DFT results

Y3ScO in Pm-3m; MACE-MPA-0 (machine-learned potential); lowest optical phonon frequency at Γ (imaginary shown as negative): 110.9 cm⁻¹